Computed values

HSE06 on r2SCAN geometries predicts that an O atom (bonded to 2 Ga and 1 Zn; 2.85 Å from the defect) at an O vacancy holding two H (charge 0; as two H on metals; the missing O was bonded to 2 In and 2 Zn; nearest metals In at 1.9 Å, In at 2.2 Å, Zn at 2.3 Å, Zn at 2.3 Å and Ga at 3.4 Å) in low-density a-InGaZnO$_4$ (ρ = 5.24 g/cm³) (remark: such values missed their lab check; a learned potential made the glass) has a ¹⁷O quadrupolar coupling constant C_Q of 4.62 MHz.

optB88-vdW on rev-vdW-DF2 geometries predicts that an ordered monolayer of the aminosilane C22H49NSi (O-H* + R-SiMe2(NMe2) → O-SiMe2R* + HNMe2, R = octadecyl) on α-quartz SiO$_2$(0001) slab with a geminal hydroxyl coverage of 9.7 OH/nm² (remark: not checked against measurements; a small difference, which magnifies errors) has a ΔE$_{rxn}$ per additional molecule for a coverage change from 1.95 to 2.44 nm⁻² (exothermic if negative) of -2.2 eV and a ΔE$_{rxn}$ per additional molecule for a coverage change from 2.44 to 3.25 nm⁻² (exothermic if negative) of -1.0 eV.

ωB97M-V//r2SCAN+rVV10 gives O$_2$ on hydroxylated monoclinic HfO$_2$($\bar{1}$11) with 2.3 terminal and 2.3 bridging OH per nm² (0.76 intact molecules per nm²) (remark: not checked against measurements) an adsorption energy E$_{ads}$ (negative = exothermic) of -0.28 eV.

DFT-r2SCAN predicts that the Σ13 (111) twist grain boundary in diamond-cubic Si has a distance from the centre of the largest interstitial void to the nearest atomic nucleus of 2.54 Å.